First-principles data

When CsRbPdH2 (space group Cmcm) is calculated with r2SCAN meta-GGA, the hole conductivity effective mass (directional harmonic mean) is 2.965 m₀, the modulus of rigidity (Hill average) is 6.41 GPa, the isotropic Young's modulus in the Voigt–Reuss–Hill (VRH) scheme is 16.87 GPa, the energy of mixing ΔE_mix (reference states: Cs2PdH2 and Rb2PdH2, both in space group I4/mmm) is 5.559 meV per atom, the νH is 0.316 and the longitudinal wave speed cL in a polycrystal is 2.363 km s⁻¹. We ran vdW-DF on Li6S2Se (space group I4/mmm) and found that its hole conductivity effective mass (directional harmonic mean) is 0.773 m₀. When Ca5As4P4 (space group C2/m) is calculated with DFT-LDA, the hole conductivity effective mass (directional harmonic mean) is 0.547 m₀, the modulus of rigidity (Hill average) is 39.32 GPa, the isotropic Young's modulus in the Voigt–Reuss–Hill (VRH) scheme is 95.39 GPa, the νH is 0.213 and the longitudinal wave speed cL in a polycrystal is 5.526 km s⁻¹. When CsSrBi (space group P4/nmm) is calculated with DFT (PBEsol) (remark: doubtful), the hole conductivity effective mass (directional harmonic mean) is 0.913 m₀. When Pb2Ti4O9Cl2 (space group C2/m) is calculated with r2SCAN meta-GGA (remark: doubtful), the hole conductivity effective mass (directional harmonic mean) is 1.924 m₀. When CaSnTeO6 (space group P312) is calculated with DFT (PBEsol), the hole conductivity effective mass (directional harmonic mean) is 3.452 m₀, the modulus of rigidity (Hill average) is 50.88 GPa, the isotropic Young's modulus in the Voigt–Reuss–Hill (VRH) scheme is 130.8 GPa, the elastic constant C11 is 235.6 GPa and the elastic constant C12 is 111.9 GPa. We ran r2SCAN+D3(BJ) on AuAlS2 (space group Ibam) and found that its hole conductivity effective mass (directional harmonic mean) is 0.298 m₀, its modulus of rigidity (Hill average) is 18.60 GPa, its isotropic Young's modulus in the Voigt–Reuss–Hill (VRH) scheme is 46.73 GPa and its νH is 0.256. When MgTiO3 (space group P-1) is calculated with DFT (PBEsol), the hole conductivity effective mass (directional harmonic mean) is 2.833 m₀, the modulus of rigidity (Hill average) is 31.93 GPa, the isotropic Young's modulus in the Voigt–Reuss–Hill (VRH) scheme is 83.49 GPa, the νH is 0.308 and the longitudinal wave speed cL in a polycrystal is 6.400 km s⁻¹. As measured, MgTiO3 (ilmenite structure, R-3) has a longitudinal speed of sound of 8.38 km/s (polycrystal).